Calculated properties

MACE-MPA-0+D3(BJ) (machine-learned potential) run on Hf3ZrO8 (space group Pmm2), at 4 GPa (remark: without LO-TO splitting) finished: top zone-centre optical mode = 711 1/cm
SevenNet-0 (machine-learned potential) run on ThOs2Si2 (space group I4/mmm), +1.5% uniaxial strain along [001] (remark: without LO-TO splitting) finished: top zone-centre optical mode = 332 1/cm
GFN1-xTB (tight binding) run on SnSi5C6 (space group Pm) (remark: without LO-TO splitting) finished: top zone-centre optical mode = 835 1/cm
LDA run on GeSe (germanium selenide), two-dimensional crystal, strained +0.75% along both in-plane axes (remark: without LO-TO splitting) finished: top zone-centre optical mode = 246 1/cm
SevenNet-l3i5 (machine-learned potential) run on AlInO3 (space group Cm) (remark: without LO-TO splitting) finished: top zone-centre optical mode = 755 1/cm
PET-MAD-S 1.6 (machine-learned potential) run on Ba2ZrTiO6 (space group P4/mmm), +1% biaxial strain in the (100) plane (remark: without LO-TO splitting) finished: top zone-centre optical mode = 659 1/cm
SevenNet-l3i5 (machine-learned potential) run on LuCsCl4 (space group R-3m) (remark: without LO-TO splitting) finished: top zone-centre optical mode = 264 1/cm
SevenNet-0 (machine-learned potential) run on AgInO (space group C2/m) (remark: without LO-TO splitting) finished: top zone-centre optical mode = 487 1/cm
PBE run on RbCaCl3 (rubidium calcium chloride) (space group Pm-3m) (remark: without LO-TO splitting) finished: top zone-centre optical mode = 253 1/cm
PET-OMAD-S (machine-learned potential) run on BaSrAl8 (space group C2/m) (remark: without LO-TO splitting) finished: top zone-centre optical mode = 347 1/cm
PBEsol run on ordered HgS0.5Te0.5 (space group P3m1) (remark: without LO-TO splitting) finished: top zone-centre optical mode = 237 1/cm
PBEsol run on ordered Hf0.5Zr0.5Se2 (space group P-4m2), 2 GPa (remark: without LO-TO splitting) finished: top zone-centre optical mode = 237 1/cm